{"formula": "strontium copper silicide SrCuSi", "sg": "P4/nmm", "xc": "r2SCAN meta-GGA", "ρ0λ along c [10⁻¹⁶ Ω m²]": 123.7}